LAK on r2SCAN geometries gives an In atom (bonded to 6 O; 3.37 Å from the defect) at interstitial H (charge -1; as H on metal; nearest metals Zn at 1.6 Å, Zn at 1.9 Å, In at 2.9 Å, Zn at 3.0 Å and Zn at 3.0 Å) in amorphous indium zinc oxide with an atomic In:Zn ratio of 1:3 (remark: such values missed their lab check, which had only other elements; a learned potential made the glass; usually not the lowest form at this charge) a ¹¹⁵In C_Q of 267 MHz.

LAK on r2SCAN geometries predicts that an In atom (bonded to 5 O; to 4 O without the defect; 3.96 Å from the defect) at an O vacancy holding one H (charge +1; as H on metal; the missing O was bonded to 1 In and 3 Zn; nearest metals Zn at 1.9 Å, Zn at 2.3 Å, In at 2.6 Å, Zn at 2.9 Å and Ga at 3.2 Å) in amorphous InGaZnO4 (cooled at 270 K/ps) (remark: such values missed their lab check, which had only other elements; a learned potential made the glass; includes a lasting rearrangement of the glass) has a ¹¹⁵In C_Q of -315 MHz.

LAK on r2SCAN geometries gives an In atom (bonded to 5 O and 1 H; to 6 O without the defect; 1.90 Å from the defect) at an O vacancy holding two H (charge 0; as two H on metals; the missing O was bonded to 2 In, 1 Ga and 1 Zn; nearest metals Ga at 2.0 Å, In at 2.4 Å, Zn at 2.4 Å, In at 2.5 Å and In at 3.2 Å) in amorphous In-Ga-Zn oxide (In:Ga:Zn = 4:1:1) (remark: such values missed their lab check, which had only other elements; a learned potential made the glass) a ¹¹⁵In C_Q of 173 MHz.

LAK on r2SCAN geometries gives an In atom (bonded to 6 O; 2.61 Å from the defect) at interstitial H (charge -1; as a hydroxyl; nearest metals Zn at 2.4 Å, In at 2.6 Å, In at 2.8 Å, In at 2.9 Å and In at 3.1 Å) in amorphous In-Ga-Zn oxide (In:Ga:Zn = 5:1:6) (remark: such values missed their lab check, which had only other elements; a learned potential made the glass; metals trap two of the electrons, and in HSE06 such forms are almost never as stable as charge +1; includes a lasting rearrangement of the glass) a ¹¹⁵In C_Q of -256 MHz.

HSE06 on r2SCAN geometries gives an In atom (bonded to 5 O; 3.35 Å from the defect) at an O vacancy holding one H (charge -1; as H on metal; the missing O was bonded to 3 In and 1 Zn; nearest metals In at 1.7 Å, Zn at 2.1 Å, In at 2.5 Å, In at 2.6 Å and In at 3.4 Å) in non-crystalline In–Ga–Zn oxide with [In]:[Ga]:[Zn] = 5:1:3 (remark: such values missed their lab check, which had only other elements; a learned potential made the glass; it may ionize in a larger cell; metals trap two of the electrons, and in HSE06 such forms are almost never as stable as charge +1) a ¹¹⁵In C_Q of -136 MHz.

r²SCAN predicts that an In atom (bonded to 5 O; 2.95 Å from the defect) at an O vacancy holding two H (charge +2; as one H on metal and a hydroxyl; the missing O was bonded to 4 In; nearest metals In at 2.1 Å, In at 2.5 Å, In at 2.8 Å, In at 2.9 Å and In at 3.5 Å) in In2O3 in the amorphous state (remark: such values missed their lab check, which had only other elements; a learned potential made the glass) has a ¹¹⁵In C_Q of 279 MHz and a quadrupole asymmetry parameter η of 0.51.

LAK on r2SCAN geometries predicts that an In atom (bonded to 5 O; 3.85 Å from the defect) at an O vacancy holding one H (charge +1; as H on metal; the missing O was bonded to 3 In and 1 Zn; nearest metals In at 2.1 Å, In at 2.2 Å, Zn at 2.4 Å, In at 2.8 Å and In at 3.4 Å) in non-crystalline In–Ga–Zn oxide with [In]:[Ga]:[Zn] = 10:1:1 (remark: such values missed their lab check, which had only other elements; a learned potential made the glass) has a ¹¹⁵In C_Q of 197 MHz.

r²SCAN predicts that an In atom (bonded to 4 O and 1 H; to 5 O without the defect; 1.86 Å from the defect) at interstitial H (charge -1; as H on metal; nearest metals In at 1.8 Å, In at 1.9 Å, Ga at 3.1 Å, In at 3.2 Å and In at 3.4 Å) in amorphous indium gallium oxide with an atomic In:Ga ratio of 3:1 (remark: such values missed their lab check, which had only other elements; a learned potential made the glass; usually not the lowest form at this charge; includes a lasting rearrangement of the glass) has a ¹¹⁵In C_Q of -153 MHz and a quadrupole asymmetry parameter η of 0.69.

HSE06 on r2SCAN geometries gives an In atom (bonded to 6 O; 3.55 Å from the defect) at an O vacancy (charge +2; the missing O was bonded to 4 In; nearest metals In at 1.8 Å, In at 2.3 Å, In at 2.7 Å, In at 2.7 Å and In at 3.4 Å) in amorphous indium zinc oxide with an atomic In:Zn ratio of 1:1 (remark: such values missed their lab check, which had only other elements; a learned potential made the glass; the structure isn't a minimum in HSE06; includes a lasting rearrangement of the glass) a ¹¹⁵In C_Q of 224 MHz.

HSE06 on r2SCAN geometries predicts that an In atom (bonded to 4 O at 2.06 to 2.13 Å) in non-crystalline In–Ga–Zn oxide with [In]:[Ga]:[Zn] = 3:1:2 (sample 2, generated by quenching, no defect introduced) (remark: such values missed their lab check, which had only other elements; a learned potential made the glass) has a ¹¹⁵In C_Q of -220 MHz.

LAK on r2SCAN geometries predicts that an In atom (bonded to 6 O at 2.03 to 2.33 Å) in non-crystalline In–Ga–Zn oxide with [In]:[Ga]:[Zn] = 1:1:4 (sample 3, generated by quenching, no defect introduced) (remark: such values missed their lab check, which had only other elements; a learned potential made the glass) has a ¹¹⁵In C_Q of -308 MHz.

r2SCAN with semicore states gives an In atom (bonded to 6 O at 2.09 to 2.33 Å) in non-crystalline In–Ga–Zn oxide with [In]:[Ga]:[Zn] = 2:1:1 (sample 5, generated by quenching, no defect introduced) (remark: such values missed their lab check, which had only other elements; a learned potential made the glass) a ¹¹⁵In C_Q of -260 MHz.

HSE06 on r2SCAN geometries predicts that an In atom (bonded to 5 O; 4.00 Å from the defect) at an O vacancy (charge 0; the missing O was bonded to 1 In, 1 Ga and 2 Zn; nearest metals Ga at 1.7 Å, Zn at 1.9 Å, Zn at 2.0 Å, In at 2.9 Å and Ga at 3.2 Å) in non-crystalline In–Ga–Zn oxide with [In]:[Ga]:[Zn] = 4:2:3 (remark: such values missed their lab check, which had only other elements; a learned potential made the glass) has a ¹¹⁵In C_Q of -202 MHz.

LAK on r2SCAN geometries gives an In atom (bonded to 6 O at 2.10 to 2.35 Å) in non-crystalline In–Ga–Zn oxide with [In]:[Ga]:[Zn] = 2:2:1 (sample 1, generated by quenching, no defect introduced) (remark: such values missed their lab check, which had only other elements; a learned potential made the glass; the sign means little, as η is near 1) a ¹¹⁵In C_Q of 132 MHz.

LAK on r2SCAN geometries gives an In atom (bonded to 6 O; 3.68 Å from the defect) at interstitial H (charge -1; as H on metal; nearest metals Ga at 1.7 Å, Ga at 2.2 Å, In at 2.3 Å, In at 2.9 Å and Ga at 3.1 Å) in amorphous indium gallium oxide with an atomic In:Ga ratio of 1:1 (remark: such values missed their lab check, which had only other elements; a learned potential made the glass; usually not the lowest form at this charge; includes a lasting rearrangement of the glass) a ¹¹⁵In C_Q of -223 MHz.

LAK on r2SCAN geometries gives an In atom (bonded to 5 O at 2.04 to 2.37 Å) in amorphous In-Ga-Zn oxide (In:Ga:Zn = 2:1:2) (defect-free, quenched sample 4) (remark: such values missed their lab check, which had only other elements; a learned potential made the glass) a ¹¹⁵In C_Q of -124 MHz.

LAK on r2SCAN geometries predicts that an In atom (bonded to 5 O; 3.35 Å from the defect) at interstitial H (charge -1; as H on metal; nearest metals Ga at 1.5 Å, Ga at 2.8 Å, Ga at 3.1 Å, Ga at 3.3 Å and In at 3.4 Å) in amorphous indium gallium oxide with an atomic In:Ga ratio of 1:5 (remark: such values missed their lab check, which had only other elements; a learned potential made the glass; usually not the lowest form at this charge) has a ¹¹⁵In C_Q of -304 MHz.

r²SCAN gives an In atom (neighbours O at 2.11, 2.13, 2.16, 2.16, 2.17 and 2.33 Å; nearest metal Zn at 3.11 Å; 2.46 Å from the defect) at interstitial H (charge +1; as a hydroxyl; nearest metals In at 2.4 Å, In at 2.5 Å, In at 2.6 Å, Ga at 3.1 Å and In at 3.1 Å) in amorphous In-Ga-Zn oxide (In:Ga:Zn = 3:1:1) (remark: such values missed their lab check, which had only other elements; a learned potential made the glass) a ¹¹⁵In C_Q of -151 MHz and a quadrupole asymmetry parameter η of 0.71.